First-principles data

When cubic MgScZrIr (F-43m) is calculated with SevenNet-l3i5+D3(BJ) (machine-learned potential), the formation energy from the elements is -0.49 eV/atom. When tungsten on the hafnium site (4-fold site) in tetragonal Hf3NbCN2 (I4mm) (sublattice concentration 1/15) is calculated with PET-OMAD-S (machine-learned potential), the energy of substitution is 1.53 eV. We ran LDA on a sheet of Ge2ZrF8 (C2/m) (1 layer) and found that its electron affinity χ is 2.74 eV. We ran r2SCAN on the rhombohedral NbMo6 (10-10) surface (R-3) (10.2 Å thick) and found that its mean NN distance is 2.631 Å, its separation of the film's two opposite outermost atomic planes is 9.328 Å and its shortest interatomic distance is 2.496 Å. We ran HSE06 on germanium on the gallium site (site 1 of 2) in monoclinic CaGa4O7 (C2/c) (sublattice concentration 1/8) and found that its energy of substitution is 2.76 eV. When the orthorhombic BaInSb (100) surface (Pnma) (8.2 Å thick) is calculated with HSEsol (remark: doubtful: it includes the strain energy of another functional's geometry), the E_surf is 0.72 J/m². We ran GAM on a neutral nickel vacancy (site 1 of 3) in tetragonal La2IrNi4Sb3 (P-4m2) (30-atom cell, chemical potentials of the pure elements) (remark: doubtful: it includes the strain energy of another functional's geometry) and found that its E_form is 0.52 eV. When orthorhombic Mg2CdAg3Cu2 (C222) is calculated with r2SCAN, the DOS near EF (about ±0.4 eV) is 0.280 states/eV per atom and the energy of mixing ΔE_mix (reference states: MgAg2Cu and MgCd2Cu, both in space group I4/mmm) is -12.44 meV atom⁻¹. We ran HSE06+D3(BJ) on antimony on the tantalum site in rhombohedral TaMoS4 (R3m) (sublattice concentration 1/4) and found that its energy of substitution is 5.32 eV. We ran PBEsol on the triclinic NaSO4 (001) surface (P-1) (11.5 Å thick) and found that its computed direct gap Eg,dir is 3.920 eV. When Zn substituting for Ag (next to 12 Ag) in RhAg7 (Fm-3m) (14.3% Zn) is calculated with HISS, the DOS near EF (about ±0.4 eV) is 0.274 states/eV per atom. We ran r2SCAN on a neutral antimony vacancy (next to 2 Ba, 3 Ga and 1 Sn) in monoclinic BaGaSnSb3 (P2_1/m) (cell size N_atoms = 24) and found that its DOS near EF (about ±0.4 eV) is 0.333 states/eV per atom. We ran PET-OMat-S (machine-learned potential) on monoclinic Ag2AlGaTe4 (P2_1) and found that its bulk modulus is 32 GPa. We ran r²SCAN+D3(BJ) on a sheet of AgGaP2S6 (C2) (1 layer) and found that its computed electronic band gap is 1.73 eV. When the (101) surface of La2SbO2 (I4/mmm) (11.5 Å film) is calculated with vdW-DF-cx (remark: doubtful: it includes the strain energy of another functional's geometry), the E_surf is 0.97 J/m². When TiV2MoSi2 (Pm) is calculated with HSE06, the DOS near EF (about ±0.4 eV) is 0.465 states/eV per atom.